HSE06@PBE gives Ca₃PCl₃ perovskite a calculated lowest direct bandgap of 2.861 eV.

HSEsol gives MoSSe (space group P6̄m2, hexagonal) (ε = -1.5% along [112̄0], all other strain components zero) a calculated lowest direct bandgap of 1.533 eV.